Within hybrid DFT (HSE06), a neutral O_i center in monoclinic Hf3GeO8 (P2/m) (24-atom host supercell, chemical potentials taken from the elemental phases) (remark: doubtful: it includes the strain energy of another functional's geometry) is found to have an energy of formation of 1.38 eV. A neutral H interstitial in Y2Fe3Al (P63/mmc) (36-atom cell, from the pure elements) was studied in PET-OMat-S (machine-learned potential), where its energy of formation equals -0.45 eV. Within MACE-MPA-0 (machine-learned potential), a neutral Ga_Al center (site 4 of 4) in monoclinic Ga4Al4N7P (Cm) (32-atom host supercell, chemical potentials taken from the elemental phases) is found to have an energy of formation of 1.78 eV. Within DFT-PBEsol, a neutral Va_O center in hexagonal BaAlBO3F2 (P6_3/m) (48-atom host supercell, chemical potentials taken from the elemental phases) is found to have an energy of formation of 6.17 eV. A neutral V-on-Al antisite in V4MoAl (P4/mmm) (24-atom cell, from the pure elements) was studied in PET-OMat-S (machine-learned potential), where its energy of formation equals 0.30 eV. Within DFT (r2SCAN), a neutral Ga vacancy (6-fold site) in ZnGa5O8 (I-4m2) (28-atom cell, from the pure elements) is found to have an energy of formation of 1.82 eV. Within DFT-PBEsol, a neutral Va_Ba center in trigonal Ba2H3I (P-3m1) (24-atom host supercell, chemical potentials taken from the elemental phases) is found to have an energy of formation of 3.44 eV. Within hybrid DFT (HSE06), a neutral Zr_Mg center in tetragonal Mg4Zr5 (I4/mmm) (27-atom simulation cell, Zr-rich chemical potentials) (remark: doubtful: it includes the strain energy of another functional's geometry) is found to have an energy of formation of 0.07 eV. Within DFT (r2SCAN), a neutral Sb-on-P antisite (site 1 of 2) in Ga7P2Sb5 (Cm) (42-atom cell, from the pure elements) is found to have an energy of formation of 0.06 eV. Within DFT-PBEsol, a neutral Va_C center (site 1 of 6) in rhombohedral Al4Hf2ZrC6 (R3m) (52-atom host supercell, chemical potentials taken from the elemental phases) is found to have an energy of formation of 1.84 eV. Within DFT (r2SCAN), a neutral Va_Cs center in cubic Cs2LiYI6 (Fm-3m) (40-atom host supercell, chemical potentials taken from the elemental phases) is found to have an energy of formation of 4.73 eV. Within BLYP, a neutral Va_Pd center in tetragonal ScPdNi2 (P4/mmm) (32-atom host supercell, chemical potentials taken from the elemental phases) (remark: doubtful: it includes the strain energy of another functional's geometry) is found to have an energy of formation of 1.22 eV. Within DFT-PBEsol, a neutral Bi_Ag center (site 2 of 2) in hexagonal MgAg6Bi (P-6m2) (24-atom host supercell, chemical potentials taken from the elemental phases) (remark: doubtful) is found to have an energy of formation of 0.51 eV. Within revTPSS, a neutral Va_Cr center in cubic VWCr2 (Fm-3m) (32-atom host supercell, chemical potentials taken from the elemental phases) (remark: doubtful: it includes the strain energy of another functional's geometry) is found to have an energy of formation of 3.45 eV. A neutral Va_Mg center (8-fold site) in rhombohedral Mg3ZrCu4 (R-3m) (32-atom host supercell, chemical potentials taken from the elemental phases) was studied in r2SCAN+SOC (remark: doubtful: it includes the strain energy of another functional's geometry), where its energy of formation equals 2.05 eV. Within DFT (r2SCAN), a neutral Ga_Fe center in tetragonal YFe2Ga2C (P4/mmm) (24-atom host supercell, chemical potentials taken from the elemental phases) (remark: doubtful: a missing or small moment may come from starting with too little spin, or none) is found to have an energy of formation of 2.08 eV. Within hybrid DFT (HSE06), a neutral Al vacancy (site 2 of 3) in Sr2Zn3InAl4 (P-4m2) (30-atom cell, from the pure elements) (remark: doubtful: it includes the strain energy of another functional's geometry) is found to have an energy of formation of 1.44 eV. Within DFT (r2SCAN), a neutral Va_Mo center (3-fold site) in trigonal Nb2MoAlC2 (P3m1) (48-atom host supercell, chemical potentials taken from the elemental phases) is found to have an energy of formation of 1.16 eV. A neutral Li_i center in trigonal Pt4SSe7 (P3m1) (36-atom host supercell, chemical potentials taken from the elemental phases) was studied in r2SCAN+D3(BJ), where its energy of formation equals -1.14 eV. Within DFT (r2SCAN), a neutral As_Rh center in tetragonal LaRhNiSnAs (P4/nmm) (30-atom host supercell, chemical potentials taken from the elemental phases) is found to have an energy of formation of 0.94 eV. Within HSE06+D3(BJ), a neutral Ga-on-Te antisite in In2Ga2S3Te (P3m1) (32-atom cell, from the pure elements) (remark: doubtful: it includes the strain energy of another functional's geometry) is found to have an energy of formation of 2.57 eV. Within r2SCAN+D4, a neutral O interstitial in In4Al3P7 (R3m) (42-atom cell, from the pure elements) is found to have an energy of formation of -2.42 eV. A neutral Y_i center in monoclinic Y4InS2 (P2_1/m) (28-atom host supercell, chemical potentials taken from the elemental phases) was studied in DFT (r2SCAN), where its energy of formation equals 3.70 eV. Within DFT-PBEsol, a neutral Va_Mg center (next to 3 Ga, 3 In and 8 Mg) in trigonal Mg7In2Ga (P3m1) (40-atom host supercell, chemical potentials taken from the elemental phases) is found to have an energy of formation of 0.00 eV. Within r2SCAN+D3(BJ)-ATM, a neutral Va_In center (site 1 of 3) in monoclinic YSc3In3N7 (Cm) (42-atom host supercell, chemical potentials taken from the elemental phases) is found to have an energy of formation of 5.71 eV. Within DFT (r2SCAN), a neutral Ti_Zn center (next to 4 Ni and 8 Zn) in tetragonal Ti2NiZn5 (I4/mmm) (32-atom host supercell, chemical potentials taken from the elemental phases) is found to have an energy of formation of 0.00 eV. Within DFT-PBEsol, a neutral Va_Pd center (next to 1 In, 7 Pd and 3 Sn) in orthorhombic Pd8InSn2 (Immm) (33-atom host supercell, chemical potentials taken from the elemental phases) is found to have an energy of formation of 1.24 eV. A neutral Au vacancy (next to 8 Au, 2 Mg and 2 Zr) in MgZrAu6 (C2/m) (32-atom cell, from the pure elements) was studied in hybrid DFT (HSE06) (remark: doubtful: it includes the strain energy of another functional's geometry), where its energy of formation equals 1.27 eV. A neutral La vacancy in La3FeAl3Si2 (P31m) (27-atom cell, from the pure elements) was studied in r2SCAN+rVV10 (remark: doubtful: the cells may be in different spin or electronic states, so their differences needn't come from the stated change), where its energy of formation equals 2.69 eV. A neutral Sc_Ir center in orthorhombic Sc4IrAl3 (Pmmm) (32-atom host supercell, chemical potentials taken from the elemental phases) was studied in DFT-PBEsol, where its energy of formation equals 2.85 eV. Within r2SCAN+SOC, a neutral Va_Zr center (13-fold site) in hexagonal Zr6MnSn2 (P-62m) (27-atom host supercell, chemical potentials taken from the elemental phases) (remark: doubtful: it includes the strain energy of another functional's geometry) is found to have an energy of formation of 2.51 eV. Within hybrid DFT (HSE06), a neutral Sn vacancy (6-fold site) in SnSTe (Imma) (36-atom cell, from the pure elements) (remark: doubtful: it includes the strain energy of another functional's geometry) is found to have an energy of formation of 1.93 eV.